ZrAu (P4/nmm); r2SCAN; calculated band gap 0.00 eV